crystal	space group	theory	energy cost of exfoliation per unit area (ΔE_exf) [meV/Å²]	per-atom exfoliation energy [meV atom⁻¹]	exfoliation energy E_exf referenced to a more stable stacking sequence [meV/Å²]	monolayer ionization potential [eV]
hexagonal WSe2 (tungsten diselenide)	P-6m2	r2SCAN+rVV10	20.3	64	22.9	5.35